Simulation summary

RbPbF3 (space group P21/c) was studied in r2SCAN, where its E_form equals -2.66 eV/atom.

Within r²SCAN+U, FeOF (space group P42/m) is found to have an E_form of -2.12 eV/atom.

Mg2NCl (space group R-3m) was studied in r2SCAN, where its E_form equals -1.35 eV/atom.

Ba4ZnTiOs2O12 (space group R-3m) was studied in r2SCAN, where its E_form equals -2.46 eV/atom.

Within optB86b-vdW, BaPbSb2 (space group P4/mmm) is found to have an E_form of -0.51 eV/atom.

Within r²SCAN+rVV10, KCaCl3 (space group R3c) is found to have an E_form of -2.61 eV/atom. Measurements on KCaCl3 (orthorhombic, Pnma) find a formation enthalpy of -1244.3 kJ/mol (298 K).

Within r2SCAN, alpha-NaFeO2 (space group R-3m) is found to have an E_form of -1.74 eV/atom. As measured, it has a formation enthalpy of -698 kJ/mol (trigonal, 298 K).

BiCoO4 (space group I41md) was studied in r²SCAN+U, where its E_form equals -1.01 eV/atom.